First-principles data

r2SCAN predicts that La2Ir4Ge3P (P-4m2) has a density of electronic states at εF of 0.36 per eV per atom. r2SCAN predicts that tetragonal Na5Co2S5 (I4mm) has a density of electronic states at εF of 0.19 per eV per atom. r2SCAN gives tetragonal BaMg2CoGa (P4/mmm) a density of electronic states at εF of 0.30 per eV per atom. r2SCAN predicts that cubic TiMn2Co (F-43m) has a density of electronic states at εF of 0.45 per eV per atom. r2SCAN gives orthorhombic Ni3Cu3In2 (Pmmm) a density of electronic states at εF of 0.34 per eV per atom. r2SCAN gives Ca7MgZn2 (I4/mmm) a density of electronic states at εF of 0.72 per eV per atom. r2SCAN predicts that Sc5ZrAl4 (P4/mmm) has a density of electronic states at εF of 0.60 per eV per atom. r2SCAN+rVV10 gives rhombohedral CsMo6Te7 (R-3) a density of electronic states at εF of 0.31 per eV per atom. r2SCAN predicts that Sc6Si5 (Ibam) has a density of electronic states at εF of 0.51 per eV per atom. r2SCAN gives tetragonal Y4Pd3Al16 (P4/mmm) a density of electronic states at εF of 0.19 per eV per atom. r2SCAN+rVV10 gives tetragonal La4GeSe3 (I4/mmm) a density of electronic states at εF of 0.39 per eV per atom. r2SCAN predicts that orthorhombic Sr2Rh4Sn3 (Cmce) has a density of electronic states at εF of 0.41 per eV per atom. r2SCAN gives tetragonal BaMg2Sn2 (P4/nmm) a density of electronic states at εF of 0.22 per eV per atom. r2SCAN gives tetragonal CaLaCo4B4 (P4/mmm) a density of electronic states at εF of 0.35 per eV per atom. r2SCAN predicts that tetragonal Ba2LaMg (P4mm) has a density of electronic states at εF of 0.92 per eV per atom. r2SCAN gives tetragonal Pt6TlSn (P4/mmm) a density of electronic states at εF of 0.53 per eV per atom. r2SCAN+rVV10 gives monoclinic Ba3PtP (P2_1/c) a density of electronic states at εF of 0.41 per eV per atom. r2SCAN gives monoclinic Mg5Ag12Al2 (C2/m) a density of electronic states at εF of 0.27 per eV per atom. r2SCAN gives monoclinic MgAuZn11 (C2/m) a density of electronic states at εF of 0.28 per eV per atom. r2SCAN predicts that tetragonal HfTiZn (I4mm) has a density of electronic states at εF of 0.82 per eV per atom. r2SCAN gives triclinic V2Ni5Pt2 (P-1) a density of electronic states at εF of 0.89 per eV per atom. r2SCAN predicts that 211 MAX phase Cr2AlC has a density of electronic states at εF of 0.43 per eV per atom. r2SCAN gives orthorhombic BaMg2Ag3 (Cmcm) a density of electronic states at εF of 0.49 per eV per atom. r2SCAN+rVV10 predicts that rhombohedral EuSn2Br6 (R-3m) has a density of electronic states at εF of 0.19 per eV per atom.